According to r2SCAN+rVV10, the band of the bend of OH bonded to Si (the higher in wavenumber of 2 such; one mode per cell) at the reacting site before the step In-O-H* + HfCl4 → In-O-HfCl3* + HCl (earlier: InMe3 binds at O-H and loses Me as CH4, then H2O replaces the grafted group's Me with OH, releasing CH4 (twice)) on SiO₂(101) (α-cristobalite, 4.9 single silanols/nm²) (in-plane cell area of 1.6 nm²) (remark: not checked against measurements) has an infrared intensity (per cell, field normal to the surface) of 20 km/mol.